According to HSE06 (partly with r2SCAN force constants) + T-matrix and Boltzmann transport, interstitial Zn in bixbyite In2O3 [Ia-3] (charge +2, no free-carrier scattering, 1e20 defects/cm³) (remark: the same calculation in r2SCAN missed its lab check on dopants that give free carriers; the defect's scattering is probably a little low) has a lattice thermal conductivity at 300 K (with only the defect's force-constant change, as if it had no mass) of 9.40 W/(m K).

According to r2SCAN + T-matrix and Boltzmann transport, interstitial tungsten ($\mathrm{W_{i}}$) in 4H-carborundum (polytype 4H, charge state 0, defect conc. 1E20/cm³, directional avg.) (remark: this method missed its lab check) has a lattice thermal conductivity at 300 K (free paths limited by boundaries to 20 nm) of 19.3 W/(m K), a lattice thermal conductivity at 300 K (free paths limited by boundaries to 100 nm) of 33.1 W/(m K) and a lattice thermal conductivity at 300 K (free paths limited by boundaries to 1000 nm) of 48.0 W/(m K).

According to HSE06 (partly with r2SCAN force constants) + T-matrix and Boltzmann transport, interstitial argon ($\mathrm{Ar_{i}}$) in diamond cubic elemental silicon [Fd$\bar{3}$m, no. 227] (charge-neutral) (remark: the same calculation in r2SCAN missed its lab check) has a lattice thermal conductivity at 300 K (1e17 defects/cm³) of 174 W/(m K), a lattice thermal conductivity at 300 K (1e18 defects/cm³) of 171 W/(m K), a lattice thermal conductivity at 300 K (1e19 defects/cm³) of 152 W/(m K), a lattice thermal conductivity at 300 K (1e20 defects/cm³) of 93.3 W/(m K) and a lattice thermal conductivity at 300 K (1e21 defects/cm³) of 38.9 W/(m K).

At the HSE06 (partly with r2SCAN force constants) + T-matrix and Boltzmann transport level, interstitial molybdenum ($\mathrm{Mo_{i}}$) in cubic diamond (carbon) (defect conc. 1E20/cm³, charge 0) (remark: the same calculation in r2SCAN missed its lab check; from a small supercell, whose images affect the defect strongly) shows a lattice thermal conductivity at 300 K (free paths limited by boundaries to 20 nm) of 57.8 W/(m K), a lattice thermal conductivity at 300 K (free paths limited by boundaries to 100 nm) of 139 W/(m K) and a lattice thermal conductivity at 300 K (free paths limited by boundaries to 1000 nm) of 237 W/(m K).

At the PBEsol (partly with r2SCAN force constants) + T-matrix and Boltzmann transport level, a tellurium dopant on a phosphorus site ($\mathrm{Te_{P}}$) in zinc-blende indium monophosphide (N$_{defect}$ = 1e20 cm^-3, charge state +1, free-carrier scattering omitted) (remark: the same calculation in r2SCAN missed its lab check on dopants that give free carriers; the defect's scattering is probably a little low) shows a lattice thermal conductivity at 300 K (with only the defect's force-constant change) of 29.4 W/(m K).

At the HSE06 (partly with r2SCAN force constants) + T-matrix and Boltzmann transport level, interstitial zinc ($\mathrm{Zn_{i}}$) in hexagonal gallium mononitride (+2 charge state, excluding phonon scattering by free carriers, isotropic average) (remark: the same calculation in r2SCAN missed its lab check on dopants that give free carriers; the defect's scattering is probably a little low) shows a lattice thermal conductivity at 300 K (1e17 defects/cm³) of 238 W/(m K), a lattice thermal conductivity at 300 K (1e18 defects/cm³) of 232 W/(m K), a lattice thermal conductivity at 300 K (1e19 defects/cm³) of 193 W/(m K), a lattice thermal conductivity at 300 K (1e20 defects/cm³) of 101 W/(m K) and a lattice thermal conductivity at 300 K (1e21 defects/cm³) of 38.6 W/(m K).

According to HSE06 (partly with r2SCAN force constants) + T-matrix and Boltzmann transport, an erbium dopant on a zinc site ($\mathrm{Er_{Zn}}$) in rhombohedral ZnInGaO$_{4}$ (IGZO) [R3m, no. 160] (ordered cell, q = +1, no phonon-electron scattering, n$_{def}$ = 1e20 cm⁻³, isotropic average) (remark: the same calculation in r2SCAN missed its lab check on dopants that give free carriers; the defect's scattering is probably a little low; the real, disordered material conducts heat much less well) has a lattice thermal conductivity at 300 K (free paths limited by boundaries to 20 nm) of 5.06 W/(m K), a lattice thermal conductivity at 300 K (free paths limited by boundaries to 100 nm) of 8.12 W/(m K) and a lattice thermal conductivity at 300 K (free paths limited by boundaries to 1000 nm) of 12.9 W/(m K).

At the PBEsol (partly with r2SCAN force constants) + T-matrix and Boltzmann transport level, an indium dopant on a hafnium site ($\mathrm{In_{Hf}}$) in monoclinic hafnium dioxide [P2$_{1}$/c, no. 14] (1 × 10²⁰ defects per cm³ in the -1 charge state, phonon-carrier scattering not included, axes chosen so that a < b < c) (remark: the same calculation in r2SCAN missed its lab check on dopants that give free carriers; the defect's scattering is probably a little low; the host's anharmonic force constants fit less well than usual) shows a lattice thermal conductivity at 300 K (along a) of 12.4 W/(m K), a lattice thermal conductivity at 300 K (along b) of 14.2 W/(m K) and a lattice thermal conductivity at 300 K (perpendicular to a and b) of 10.7 W/(m K).